First-principles data

V_O + NH complex near the a-SiO2/a-InGaZnO4 interface, 3.3 Å into the a-InGaZnO4 from interface 1 / TASK (remark: one site in one model; a metastable level in HSE06; the passivant doesn't stay bonded at the defect; includes a wider rearrangement of the stack; an unsure charge correction; its depth differs with its charge; the same calculation in HSE06 missed its lab check) / ε(+4/+3) − E_VBM, a-InGaZnO4: 1.09 eV